r²SCAN+rVV10 predicts that a 4-atom W cluster on monolayer 1T-PtSe2 (unreacted with the surface) (remark: this method missed its lab check; rests on an intact structure that is metastable against reacting with the surface; the flat form isn't level) has an energy of the heaped or upright form less the flat-lying form of -0.75 eV.

PBEsol gives a 5-atom Co cluster on bare TiN(111), ending in Ti (unreacted with the surface) (remark: the same calculation in r2SCAN+rVV10 missed its lab check; the slab's magnetism may be an artefact) an energy of the heaped or upright form less the flat-lying form of 1.66 eV.

RPBE predicts that a cluster of 4 Pt atoms on the clean Ta termination of θ-TaN(0001) (unreacted with the surface) (remark: the same calculation in r2SCAN+rVV10 missed its lab check) has an energy of the heaped or upright form less the flat-lying form of 2.25 eV.

PBEsol gives Cu_5 cluster on the clean AlN(10-10) surface (unreacted with the surface) (remark: the same calculation in r2SCAN+rVV10 missed its lab check) an energy of the heaped or upright form less the flat-lying form of 0.39 eV.

r²SCAN+rVV10 predicts that Ag4/Ru(0001) (unreacted with the surface) (remark: this method missed its lab check; the program warned about an electronic state) has an energy of the heaped or upright form less the flat-lying form of 0.95 eV.

PBEsol predicts that a supported Cu_3 cluster on W(110) with a half-monolayer (2×1) adlayer of O in 3-fold hollows (unreacted with the surface) (remark: the same calculation in r2SCAN+rVV10 missed its lab check) has an energy of the heaped or upright form less the flat-lying form of 0.99 eV.

RPBE predicts that Au5/Cu(111) (unreacted with the surface) (remark: the same calculation in r2SCAN+rVV10 missed its lab check; a larger cell may hold a lower, longer shape) has an energy of the heaped or upright form less the flat-lying form of 0.28 eV.

r²SCAN+rVV10 gives 5-atom Sn cluster on α-cristobalite SiO2(101) with 4.9 F per 100 Å² (unreacted with the surface) (remark: this method missed its lab check; the flat form isn't level) an energy of the heaped or upright form less the flat-lying form of -0.53 eV.

PBEsol predicts that Co_6 on graphene (unreacted with the surface) (remark: the same calculation in r2SCAN+rVV10 missed its lab check) has an energy of the heaped or upright form less the flat-lying form of -2.36 eV.

HSE06+D3(BJ)//r²SCAN+rVV10 predicts that monolayer MoS2 with an adsorbed Nb_4 cluster (unreacted with the surface) (remark: the same calculation in r2SCAN+rVV10 missed its lab check; rests on an intact structure that is metastable against reacting with the surface) has an energy of the heaped or upright form less the flat-lying form of -0.73 eV.

r²SCAN+rVV10 predicts that a 3-atom Bi cluster adsorbed on H-passivated Si(100)-2×1, one H bonded to every dimer atom (unreacted with the surface) (remark: this method missed its lab check; rests on an intact structure that is metastable against reacting with the surface) has an energy of the heaped or upright form less the flat-lying form of -0.09 eV.

rev-vdW-DF2 predicts that Ru_4 cluster on the clean α-Al2O3(0001) surface (unreacted with the surface) (remark: the same calculation in r2SCAN+rVV10 missed its lab check; the flat form isn't level) has an energy of the heaped or upright form less the flat-lying form of 0.98 eV.